DFT results

When Te substituting for P (site 3 of 6) in TaNbP2 (Cm) (1 in 18) is calculated with DFT-PBEsol, the electronic density of states near the Fermi level (within about 0.4 eV) is 0.247 states/eV per atom.

When AlVC2(11-20) (R3m) (6.5 Å film) is calculated with DFT-PBEsol, the ionization energy is 4.45 eV.